Crystal  Symmetry  Case  Method  Remark  Result
Au3 O4  P21/c, No. 14  -  r2SCAN  -  shortest interatomic contact 2.023 Å
Ge8 Si1 Sn5  Cm, No. 8  neutral germanium vacancy defect (site 6 of 8), supercell of 42 atoms  HSE06  -  density of states within about 0.4 eV of the Fermi energy 0.143 states/eV per atom
Rh2PdSi2  P4/mbm  (100) surface, 13.8 Å film  HSE06  -  density of states within about 0.2 eV of the Fermi energy 0.374 states/eV per atom
fluorite calcium fluoride  -  niobium-for-calcium substitution, Nb doping level: 12.5%  HSE06  doubtful: a missing or small moment may come from starting with too little spin, or none  net μ_spin per cell 1 μ_B; maximum atom-resolved spin moment 0.789 μ_B
C3 Si2 W1  P3m1, No. 156  -  PBEsol  -  density of states within about 0.4 eV of the Fermi energy 0.303 states/eV per atom
Ba1 Hg2  Imma, No. 74  zinc-for-mercury substitution, 1 out of 16  PBEsol  -  ΔE_sub 0.58 eV
beta-lithium orthotantalate  C2/c, No. 15  ruthenium-for-tantalum substitution, 1 out of 4  HSE06  -  length of lattice vector a 8.431 Å; b lattice parameter 8.435 Å; unit-cell parameter c 9.276 Å; ⟨d⟩ from the doped site to its 6 NNs 1.955 Å; volume change per atom -1.337 %
Ca1 Nb1 O3  R3c, No. 161  -  r2SCAN+rVV10  -  density of states within about 0.4 eV of the Fermi energy 0.329 states/eV per atom
Ce6 Mg1 Sn1  P4/mmm, No. 123  -  r2SCAN  -  maximum atom-resolved spin moment 1.168 μ_B
(11-20) As2 Mg1 O6 surface  P-31m, No. 162  9.6 Å thin film  SCAN+rVV10  -  ionisation energy 8.03 eV
Bi2 S2 Se1  R-3m, No. 166  -  HSE06+D3  -  computed E_g^dir 1.528 eV
(100) Br3 Cl1 Mg1 Rb2 surface  Immm, No. 71  7.5 Å thin film  r2SCAN  -  electron affinity χ 1.61 eV
(110) Mn2 Ru1 Sn1 surface  F-43m, No. 216  8.6 Å thin film  PBEsol  doubtful  net spin moment 0.89 μ_B/atom
(100) Pd3 Ta1 surface  P21/m, No. 11  9.5 Å thin film  TM  -  density of states within about 0.2 eV of the Fermi energy 0.623 states/eV per atom
B2 Ti1 W1  Amm2, No. 38  neutral titanium-on-tungsten antisite, relative to the pure elements, supercell of 28 atoms  HSE06  doubtful: it includes the strain energy of another functional's geometry  ΔE_f -0.78 eV
Li2HfCl6  R-3  -  vdW-DF2  doubtful  effective mass of electrons 2.88 m₀
SnSi3C2Ge2  P3m1  -  r2SCAN  -  length of lattice vector a 3.611 Å; unit-cell parameter c 12.05 Å
Au2Rh2Ge2Se5S3  Cm  -  MACE-MPA-0 (machine-learned potential)  -  bulk modulus B_0 79 GPa
Au3 Ba2 Bi1 Sn4  P-4m2, No. 115  neutral interstitial barium, relative to the pure elements, supercell of 30 atoms  r2SCAN  doubtful  ΔE_f 0.82 eV
thortveitite-type indium disilicate  -  platinum-for-indium substitution, 1 out of 6  LDA  -  net μ_spin per cell 1 μ_B; maximum atom-resolved spin moment 0.615 μ_B
Ga1 In5 P4 Sb2  C222, No. 21  neutral indium vacancy defect (site 1 of 3), supercell of 24 atoms  HSE06  -  computed HOMO-LUMO gap 0.000 eV
Bi1 Mn1 O6 Sr2  C2/m, No. 12  -  PBEsol  -  net spin moment 0.31 μ_B/atom
Cr2 H4 K2 Mg1 O10  P-1, No. 2  tungsten-for-chromium substitution, 1 out of 6  PBEsol  doubtful: the cell isn't fully relaxed  ΔE_sub -1.28 eV
Ba4 Mg1 Si4 Sr3  Pm, No. 6  -  revPBE0  -  computed E_g 1.16 eV